Calculated properties

## cubic PuLaK2O6 in #225
r²SCAN shifted to the HSE06 gap results
refractive index at long wavelengths: 2.09
electronic permittivity: 4.35
refractive index at 589 nm: 2.19
Abbe number: 13
onset of direct absorption at 1 per μm: 3.44 eV
calculated onset above band gap: 0.10 eV